Computed values

We ran PBEsol+SOC on trigonal O$_2$Pu$_2$S in P$\bar{3}$m1 (remark: doubtful) and found that its computed band gap is 0.00 eV.
When Na2AlF5 in C2/m is calculated with HSE06, the computed band gap is 8.68 eV.
When RuCoNi in Pmm2 is calculated with vdW-DF-cx, the computed band gap is 0.00 eV.
We ran HISS on the (100) surface of Lu2Au2Sn in P42/mnm (11.6 Å film) and found that its computed band gap is 0.00 eV.
We ran HSE06 on the (100) surface of TaTi2Si3 in P2/m (5.6 Å film) and found that its computed band gap is 0.00 eV.
When tetragonal SbSiV in P4/nmm is calculated with MVS, the computed band gap is 0.00 eV.
When monoclinic In$_2$STe in Cm is calculated with B3PW91, the computed band gap is 1.24 eV.
We ran r2SCAN on a film, in (001) orientation, of Ga$_2$Ni$_8$Sb (~11 Å thick, indexed on the ordered crystal's axes, outermost Ni replaced by Pt) and found that its computed band gap is 0.00 eV.